DFT results

Calculations on Sm2Bi (P-62m) with r²SCAN yield a theoretical density of 8.96 g/cm^3 and an electronic DOS g(E<sub>F</sub>) of 0.48 per eV per atom.
With r²SCAN, we obtain for intermetallic ThMn<sub>2</sub>Ga<sub>2</sub> (I4/mmm) a theoretical density of 8.32 g/cm^3, a formation energy ΔE<sub>cp</sub> relative to the most competing phases of -29 meV per atom, an E<sub>coh</sub> per atom of 4.09 eV atom⁻¹ and an electronic DOS g(E<sub>F</sub>) of 0.42 per eV per atom.
With r²SCAN+U, we obtain for Co<sub>3</sub>H<sub>2</sub>K<sub>2</sub>O<sub>10</sub>V<sub>2</sub> (C2/m) a theoretical density of 3.76 g/cm^3 and a formation energy ΔE<sub>cp</sub> relative to the most competing phases of -19 meV per atom.
With r²SCAN, we obtain for ReP3 (Pnma) a theoretical density of 7.47 g/cm^3, a formation energy ΔE<sub>cp</sub> relative to the most competing phases of 13 meV per atom and an E<sub>coh</sub> per atom of 4.84 eV atom⁻¹. In experiments on ReP3 (phase not stated), the density is 7.3 g/cm³ (pycnometer).
Calculations on intermetallic YIrGa (P-62m) (spin-unpolarized) with r²SCAN yield a theoretical density of 10.21 g/cm^3, an E<sub>coh</sub> per atom of 5.60 eV atom⁻¹ and an electronic DOS g(E<sub>F</sub>) of 0.61 per eV per atom.
With r²SCAN+U+rVV10, we obtain for Rb<sub>2</sub>CuFeCl<sub>6</sub> (rubidium copper iron chloride) (I4/mmm) a theoretical density of 3.52 g/cm^3.
Calculations on cubic Laves phase HfNi<sub>2</sub> with r²SCAN yield a theoretical density of 12.15 g/cm^3, a formation energy ΔE<sub>cp</sub> relative to the most competing phases of 42 meV per atom, an E<sub>coh</sub> per atom of 5.68 eV atom⁻¹ and an electronic DOS g(E<sub>F</sub>) of 0.57 per eV per atom.
Calculations on Tl<sub>2</sub>Ba<sub>2</sub>Se<sub>3</sub> (thallium barium selenide) (R-3m) with r²SCAN+rVV10 yield a theoretical density of 6.22 g/cm^3 and an E<sub>coh</sub> per atom of 4.00 eV atom⁻¹.
With r²SCAN, we obtain for intermetallic Sc<sub>2</sub>CoSn<sub>6</sub> (Cmmm) a theoretical density of 7.13 g/cm^3, a formation energy ΔE<sub>cp</sub> relative to the most competing phases of 28 meV per atom, an E<sub>coh</sub> per atom of 3.88 eV atom⁻¹ and an electronic DOS g(E<sub>F</sub>) of 0.43 per eV per atom.
Calculations on YTl3 (P63/mmc) with r²SCAN yield a theoretical density of 10.92 g/cm^3, a formation energy ΔE<sub>cp</sub> relative to the most competing phases of 64 meV per atom, an E<sub>coh</sub> per atom of 2.83 eV atom⁻¹ and an electronic DOS g(E<sub>F</sub>) of 0.43 per eV per atom.
With r²SCAN+U, we obtain for Na<sub>2</sub>FeO<sub>3</sub> (sodium iron oxide) (C2/c) a theoretical density of 3.35 g/cm^3.
With r²SCAN, we obtain for tetragonal FOY a theoretical density of 5.14 g/cm^3, a formation energy ΔE<sub>cp</sub> relative to the most competing phases of 17 meV per atom and an E<sub>coh</sub> per atom of 6.81 eV atom⁻¹. Experimentally, FOY (rhombohedral, R-3m) has a density of 5.23 g/cm³ (powder, X-ray density, X-ray diffraction).
Calculations on AsTe<sub>5</sub>W<sub>3</sub> (R-3m) with r²SCAN+rVV10 yield a theoretical density of 9.49 g/cm^3, a formation energy ΔE<sub>cp</sub> relative to the most competing phases of 39 meV per atom and an E<sub>coh</sub> per atom of 4.60 eV atom⁻¹.
With r²SCAN, we obtain for MoTc<sub>2</sub>N<sub>2</sub> (molybdenum technetium nitride) (R3m) a theoretical density of 9.88 g/cm^3, an E<sub>coh</sub> per atom of 5.85 eV atom⁻¹ and an electronic DOS g(E<sub>F</sub>) of 0.389 per eV per atom.
Calculations on NaYTe<sub>2</sub> (sodium yttrium telluride) (R-3m) with r²SCAN yield a theoretical density of 4.80 g/cm^3, a formation energy ΔE<sub>cp</sub> relative to the most competing phases of -103 meV per atom and an E<sub>coh</sub> per atom of 4.02 eV atom⁻¹.
Calculations on Li<sub>2</sub>SnF<sub>6</sub> (lithium tin fluoride) (P-31m) with GGA-PBE yield a theoretical density of 4.01 g/cm^3, a formation energy ΔE<sub>cp</sub> relative to the most competing phases of -111 meV per atom and an E<sub>coh</sub> per atom of 4.21 eV atom⁻¹.